Computed values

Crystal	Symmetry	Theory	Remark	Net magnetic moment [μB/atom]
tetragonal GaAsO4	P-42_1m	r2SCAN+rVV10	-	0.00
Zr3Mn3SiAs2	P-62m	r²SCAN	the magnetic order is undecided	0.94